Q: What does GGA-PBE give for MnFePtCo (space group P4mm)?
A: The enthalpy of formation is -0.16 eV atom⁻¹.

Task: estimate the LAK result for Pd2IrNiSi8 (space group #10) (remark: doubtful: it includes the strain energy of another functional's geometry).
Answer: enthalpy of formation -0.14 eV atom⁻¹

Q: What does LDA give for TiSe (space group #62) (remark: doubtful: it includes the strain energy of another functional's geometry)?
A: The enthalpy of formation is -1.26 eV atom⁻¹.
Experiment gives TiSe (phase not stated) a formation enthalpy of -222 kJ/mol (298.15 K, provisional value, uncertainty 42 kJ/mol, phase homogeneity range uncertain, calorimetry).

Q: What does PBE+D3(BJ) give for ordered Si1.5Ge0.5N2O (space group #1) (remark: doubtful: it includes the strain energy of another functional's geometry)?
A: The enthalpy of formation is -1.39 eV atom⁻¹.

Task: estimate the r²SCAN result for ordered Ga0.5Al0.375In0.125P (space group #6) (remark: doubtful: it includes the strain energy of another functional's geometry).
Answer: enthalpy of formation -0.57 eV atom⁻¹

Task: estimate the SevenNet-0 (machine-learned potential) result for Cd3Ag3In2 (space group #69).
Answer: enthalpy of formation -0.02 eV atom⁻¹

Task: estimate the PBE+D3 result for Cd2Bi2O4BrCl (space group Pm).
Answer: enthalpy of formation -1.22 eV atom⁻¹

Q: What does MACE-MPA-0+D3(BJ) (machine-learned potential) give for ordered Mg0.5Zn0.5Al2O4 (space group #216)?
A: The enthalpy of formation is -3.03 eV atom⁻¹.

Task: estimate the MACE-MPA-0 (machine-learned potential) result for VRuN (space group #119).
Answer: enthalpy of formation -0.31 eV atom⁻¹

Q: What does MACE-MPA-0 (machine-learned potential) give for Ti2NBr (space group #187)?
A: The enthalpy of formation is -0.86 eV atom⁻¹.

Q: What does LDA give for TaMo2SnSe4S4 (space group P3m1)?
A: The enthalpy of formation is -0.68 eV atom⁻¹.

Task: estimate the LDA result for MoCrSi2 (space group #4) (remark: doubtful: it includes the strain energy of another functional's geometry).
Answer: enthalpy of formation -0.29 eV atom⁻¹

Q: What does vdW-DF-cx give for MgTaNbO6 (space group #113) (remark: doubtful: it includes the strain energy of another functional's geometry)?
A: The enthalpy of formation is -2.99 eV atom⁻¹.

Q: What does r²SCAN give for SrPbNb2O6 (space group #225)?
A: The enthalpy of formation is -2.63 eV atom⁻¹.

Q: What does SevenNet-l3i5 (machine-learned potential) give for Sn3ZnO4 (space group Cmmm) (remark: doubtful: it relaxed to a cell whose proportions differ from the given one's by over 8%)?
A: The enthalpy of formation is -0.88 eV atom⁻¹.

Task: estimate the GGA-PBEsol result for Ca3La3CdPb (space group #166).
Answer: enthalpy of formation -0.22 eV atom⁻¹